Computed values

With r2SCAN, we obtain for a phosphorus substitutional on selenium paired with a rhenium substitutional on tungsten in 2H-WSe2 (2H phase, at the experimental lattice parameters, q = 0) (remark: such values missed their lab check, which had only other elements) a mean initial-state W 4f binding energy shift of 2 atoms at 4.2 Å from the defect centre, relative to the pristine crystal of 0.11 eV.